Crystal	Symmetry	Case	Theory	Result
AgCu7	P2/m	-	vdW-DF-C09	N(E) within ~0.2 eV of EF 0.269 states/eV per atom
Ta4N5	I4/m	-2% biaxial strain in the (100) plane	DFT-r2SCAN	V/N 10.9 Å3/atom
Ga3PBi2	P4/mmm	on the lattice of In3PBi2	DFT-r2SCAN	mean nearest-neighbour distance 2.992 Å; mean distance between the Ga site and its first-shell neighbors 3.343 Å
Cu4Zn2SiGeSe6Te2	Pm	+1.8% shear strain between [010] and [100]	DFT-PBEsol	energy relative to the unstrained structure 0.695 meV/atom; shear stress component 0.570 GPa
Hf1 Nb2 O8 Ta1	C2/m	-	PET-OMat-S (machine-learned potential)	V/N 12.4 Å3/atom
Mn1 O4 Ti1 V1	Cm	-	WC	magnetic moment per atom 0.37 μ_B/atom
As2 Ga1 Ni7	I4/mmm	(001) biaxial strain, ε = +2%	MACE-MPA-0 (machine-learned potential)	energy relative to the unstrained structure 2.523 meV/atom; ⟨σ∥⟩ (tension positive) 1.502 GPa
Cr1 In2 O6	I-42m	-	MACE-MPA-0 (machine-learned potential)	G_VRH 38.00 GPa; Hill-averaged Young's modulus 103.8 GPa; elastic tensor component C11 170.0 GPa; elastic tensor component C12 123.2 GPa; elastic tensor component C13 96.79 GPa; elastic tensor component C33 192.7 GPa
LaCoGe3	I4mm	-	MS-B86bl	N(E) within ~0.2 eV of EF 0.364 states/eV per atom
Ge2 Ru1 Zr2	P4/mbm	uniaxially strained by +0.5% along [110]	HSEsol	V/N 17.0 Å3/atom
B3 C1 Co2 Gd2	P1	at 3 GPa	DFT-HSE06	magnetic moment per atom 2.06 μ_B/atom
C2H4P4	Cc	at 1.5 GPa	rVV10	lowest zone-center optical phonon frequency (negative if imaginary) 20.22 1/cm